compound, symmetry, case, method, result
GaAlP2, P3m1, -, GGA-PBE, V/N 20.9 Å3/atom
Al6P3AsSb2, Pm, -, GGA-PBEsol, mass density 3.369 g cm⁻³; average nearest-neighbor distance ⟨d_NN⟩ 2.429 angstrom; cell parameter a 7.021 angstrom; unit-cell parameter b 4.055 angstrom; c 9.922 angstrom; β (conventional cell) 90.12 deg
CaMgAsI, Pmm2, "+3% (001) biaxial strain, out-of-plane dimension fixed", PET-OMat-S+D3(BJ) (machine-learned potential), strain-induced change in total energy 11.24 meV per atom; avg. in-plane stress (+ = tension) 1.599 GPa
Hg2AsF, P-6m2, "+1.5% (0001) biaxial strain, out-of-plane dimension fixed", GGA-PBE, average nearest-neighbor distance ⟨d_NN⟩ 2.690 angstrom; min. As–1NN distance 2.690 angstrom; longest As bond length in the first coordination shell 2.699 angstrom